Simulation summary

Compound, Symmetry, System, Functional, Remark, Result
lithium magnesium gallium oxide LiMg6GaO8, P4/mmm, under uniaxial strain of -2% in the [110] direction, PBE, -, static dielectric constant 14
Cu3VO4, I-42m, +2% uniaxial strain along [100], MACE-MPA-0 (machine-learned potential), -, "energy relative to the unstrained cell 0.873 meV/atom; uniaxial stress, positive in tension 1.157 GPa"
Cu3Au-type Pb3Na, -, -, PET-MAD-S 1.6 (machine-learned potential), -, longitudinal speed of sound in a polycrystal 2.321 km/s; transverse speed of sound in a polycrystal 1.136 km/s; elastic Debye temperature 123.2 K
intermetallic VCo2Pb, Fm-3m, -, PET-OMat-S (machine-learned potential), -, lowest optical phonon at the zone centre (negative if imaginary) 154.9 cm⁻¹
W4SeS7, Cm, -1% biaxial strain in the (100) plane, r2SCAN+D3(BJ), -, longest distance from Se to its first shell of neighbours 2.519 Å; strain normal to the (100) plane 0.402 %
ZrMoN2, P-6m2, -, optB88-vdW, -, formation energy -1.1 eV/atom
2H-MoTe2, -, under uniaxial strain of +1.2% in the [1-100] direction, LDA, doubtful, mean electron effective mass 0.45 m_e
Mo2W2Se3STe4, -, "freestanding sheet, biaxially strained in plane by +0.5%", Stillinger-Weber (force field), -, "energy relative to the unstrained cell 0.622 meV/atom; mean in-plane stress, positive in tension 0.582 N/m"